SrTi₂ZrO₆ (R32) by r²SCAN (remark: doubtful: it includes the strain energy of another functional's geometry) → formation energy per atom -3.21 eV atom⁻¹
CdS (Fm-3m), on the lattice of MnS by GGA-PBEsol → average nearest-neighbor distance 2.481 Å, mean distance between the cadmium site and the 6 closest atoms 2.481 Å
Lu2Co21B6 (Fm-3m) by GGA-PBE → largest local spin magnetic moment μ_spin 1.660 Bohr magnetons
ZrSiO₄ (F4̄3m) by GGA-PBEsol → electron effective mass m* 0.67 m_0
ThHg₂ (P6₃/mmc), (101̄0) biaxial strain, ε = -1.2% by LAK → average DOS within approximately ±0.2 eV of the Fermi level 0.276 states/eV per atom
ScCoTeSe (P3m1) by GGA-PBEsol → average DOS within approximately ±0.2 eV of the Fermi level 0.880 states/eV per atom, average band velocity magnitude at E_F 2.801 10⁵ m/s
ScYAl₂O₆ (R3) by GGA-PBEsol → hole effective mass (harmonic mean over directions) 1.020 m_0
HfZr₂O₆ (P3̄m1), P = 2 GPa by GLLB-SC (remark: doubtful) → electron effective mass m* 1.18 m_0
BaCd₂Sb₂ (P3̄m1) by GGA-PBE → volume per atom 33.5 Å³ per atom
Ni₂BiPO₆ (Cmcm) by PBE+U → volume per atom 12.4 Å³ per atom
ordered Ta₀.₅Nb₀.₅VSi₂ (Pmmm), P = 2.5 GPa by GGA-PBEsol → lattice parameter a 3.380 Å, b lattice parameter 4.423 Å, c-axis lattice parameter 7.470 Å, theoretical density 7.256 g/cm3, average nearest-neighbor distance 2.480 Å, mean distance between the vanadium site and the 12 closest atoms 2.683 Å
cubic RbCdF3 (Pm-3m) by PBE+SOC → volume per atom 18.2 Å³ per atom